compound	space group	functional	remark	energy of mixing ΔE_mix (reference states: Sc5InN6 and Y5InN6, both in space group C2/m) [meV/atom]
Y3Sc2InN6	Cm	PBEsol	doubtful: it includes the strain energy of another functional's geometry	42.98